First-principles data

V4Mo3 [No. 166] | r²SCAN-L | density of states within about 0.4 eV of the Fermi energy: 0.995 states/eV per atom